Simulation summary

Bi₃S₆Y in P2₁/m / r2SCAN+rVV10 / energy of formation -0.93 eV per atom
Ti4GaC3 in P63/mmc / r²SCAN / share of the positive part of the expansion at 300 K that modes with a negative Grüneisen parameter cancel, by r2SCAN 0.00 % / mean linear thermal expansion at 300 K in the full quasi-harmonic approximation by r2SCAN 6.7 10⁻⁶/K
Cl₄MnZn(101̄4) surface in R3̄m / r2SCAN+U+rVV10 / surface energy 0.33 J/m²
HfMn₃Pd₁₂ in P4/mmm / r²SCAN / bulk modulus 168 GPa